Calculated properties

Crystal, Space group, Case, Theory, "Resistivity times mean free path, ρλ (in the basal plane) [10⁻¹⁶ Ω m²]", "Resistivity times mean free path, ρλ (along c) [10⁻¹⁶ Ω m²]", Energy relative to the unstrained cell [meV/atom], "Mean in-plane stress, positive in tension [GPa]"
rocksalt HfN, Fm-3m, (111) in-plane biaxial strain of +2%, r²SCAN+D3(BJ)-ATM+SOC, 6.972, 7.002, 13.72, 9.481